With r²SCAN, we obtain for the (001) surface plane of Ti₃Zn₂N (P4₁32, no. 213) (slab thickness = 10.1 Å) a workfunction of 3.74 eV.

With GGA-PBEsol, we obtain for a (101) film of La3Ta2N6 (about 12 Å thick, with Sb for the outermost Ta) a workfunction of 3.66 eV.